Computed values

- Ru3PtCu2Al6 [I4mm]: r²SCAN (remark: doubtful: the cell and its end members may not have kept one structure) energy relative to the composition-weighted average of Ru2CuAl3 and Pt2CuAl3 in their P4/mmm forms -26.61 meV/atom